compound	space group	system	method	remark	result
Ba₇Sn(BO₃)₆ (112̄0)	R3̄	terminated by a half-occupied layer of Ba₂O₂, with Ba beneath	DFT (r2SCAN)	-	surface energy 0.78 J/m2
BaZr₀.₄₇₆Ti₀.₅₂₄O₃	Pm3̄m	random alloy	DFT (r2SCAN)	-	mean nearest neighbour distances (Zr–O) 2.10 Å; mean nearest neighbour distances (Ti–O) 2.02 Å
barium tritelluride	P4̄2₁m	Te vacancy defect (VTe), site 4e at 0.2 0.7 0.5, in the growth that favours it most	r²SCAN+rVV10 with HSE06 band edges	further charges may be stable	formation energy with Fermi level in mid gap 0.94 eV
In₂MoO₆	P4₂/mnm	F atom occupying an O lattice site (FO), site 4f at 0.28 0.28 0	r²SCAN with HSE06 band edges	further charges may be stable; Its formation energy is below zero at every Fermi level, so either the crystal takes up this defect in bulk, or a competing phase that would limit it isn't listed	transition level above valence band (+1/0) 2.16 eV; transition level below conduction band (+1/0) 0.15 eV
post-perovskite calcium iridate	-	dilute Al solute	DFT (r2SCAN)	it replaces Ir	heat of solution at saturation 0.63 eV; change of volume -5.5 Å³ per solute atom
Sr₂TaN₃	C2/c	O atom occupying a N lattice site (ON), site 8f at 0.17 0.34 0.37	r²SCAN with HSE06 band edges	-	unpaired electrons (charge +1) 0.00; unpaired electrons (charge 0) 1; unpaired electrons (charge -1) 0.00
As₂SO₆ (001)	P2₁2₁2	terminated by 2 O, with As₂S beneath, from the bulk band edges	r²SCAN+rVV10	-	electron affinity 2.48 eV
B₂CS	I4̄2d	N atom occupying a S lattice site (NS)	hybrid DFT (HSE06)	-	transition level above valence band (0/-1) 0.07 eV; transition level below conduction band (0/-1) 2.15 eV
Mg2Ga	P-62c	(0001) surface, ending in Mg3Ga over Ga	DFT (r2SCAN)	-	work function 3.45 eV
IGZO	P2/m	O vacancy defect (VO), an ordered alloy	hybrid DFT (HSE06)	-	net spin moment (charge +2) 0 μB; net spin moment (charge 0) 0 μB
Cd₃ZnTe₄	P4̄3m	Te-on-Cd antisite (TeCd), in the growth that favours it most	r²SCAN+rVV10 with HSE06 band edges	further charges may be stable	formation energy with Fermi level at valence band top (charge +3) 1.80 eV; formation energy with Fermi level at valence band top (charge +2) 0.88 eV; formation energy with Fermi level at valence band top (charge +1) 1.06 eV; formation energy with Fermi level at valence band top (charge 0) 1.53 eV; formation energy with Fermi level at valence band top (charge -1) 2.93 eV; formation energy with Fermi level at valence band top (charge -2) 4.22 eV
Bi₃SbTe₆	R3̄m	Br atom occupying a Te lattice site (BrTe), site 3a at 0 0 0, in the growth that favours it most	r²SCAN+rVV10 with HSE06 band edges	-	formation energy with Fermi level in mid gap 0.26 eV